{"formula": "a-InGaZnO4 (low density, 5.53 g/cc)", "case": "O atom (bonded to 2 In and 2 Zn; 2.58 Å from the defect) at an O vacancy holding two H (charge 0; as two H on metals; the missing O was bonded to 2 In, 1 Ga and 1 Zn; nearest metals Ga at 1.7 Å, Zn at 2.1 Å, In at 2.5 Å, In at 2.8 Å and Ga at 2.9 Å)", "xc": "HSE06 on r²SCAN geometries", "remark": "such values missed their lab check; a learned potential made the glass", "quadrupole coupling C_Q of ¹⁷O [MHz]": -1.96}